Computed values

crystal; symmetry; case; theory; remark; result
amorphous Ga-Zn-O with Ga:Zn = 5:1; -; "O atom (bonded to 2 Ga and 1 Zn; 3.43 Å from the defect) at an O vacancy holding one H (charge +1; as H on metal; the missing O was bonded to 3 Ga; nearest metals Ga at 1.6 Å, Ga at 1.9 Å, Ga at 2.3 Å, Ga at 3.2 Å and Ga at 3.6 Å)"; HSE06 on r2SCAN geometries; "such values missed their lab check; a learned potential made the glass; includes a lasting rearrangement of the glass"; quadrupole coupling C_Q of ¹⁷O 4.97 MHz
wurtzite GaN; -; arsenic at the nitrogen position complexed with iron at the gallium position (AsN–FeGa), charge 0, spin 5/2, about C3v symmetry, nucleus: Ga with 3 N at 1.93 to 1.94 Å and 1 As at 2.27 Å, 3.8 Å from the atom with the most spin, mean of 3 alike; r2SCAN on HSE06 geometries; "the isotropic part lacks core polarization; in a test radical the isotropic part was over 25% off the all-electron value"; "isotropic ⁶⁹Ga hyperfine coupling a 7.40 MHz; axial ⁶⁹Ga hyperfine coupling b (A∥ = a + 2b) 1.62 MHz"
amorphous In-Ga-Zn oxide (In:Ga:Zn = 3:1:1); -; "In atom (with a share of the trapped electrons; neighbours O at 2.15, 2.20, 2.24, 2.27 and 2.44 Å; nearest metal In at 2.93 Å; 1.95 Å from the defect) at an O vacancy (charge 0; the missing O was bonded to 3 In and 1 Zn; nearest metals In at 2.0 Å, In at 2.1 Å, Zn at 2.5 Å, In at 2.7 Å and Zn at 2.9 Å)"; LAK ΔSCF on r2SCAN geometries; "not checked against measurements; a learned potential made the glass; it may ionize in a larger cell"; core-level In 3d binding-energy shift (relative to its element's mean in the defect-free film) -0.61 eV
ZrSi2; Cmcm; free-standing (010) nanofilm (thickness 0.99 nm), 6-atomic-layer slab, both surfaces Si-terminated, unrelaxed spacing of 2.14 Å to the subsurface Zr layer, T = 300 K, transport along [100]; RPBE on rescaled r2SCAN geometries; not checked against measurements; "ballistic conductance per width 11.5 G₀/nm; ballistic conductance per cross-sectional area 0.893 ×10¹⁵ S/m²; ratio to the bulk's ballistic conductance per area 2.62; ratio to the bulk's conductivity (at the same constant relaxation time) 1.66"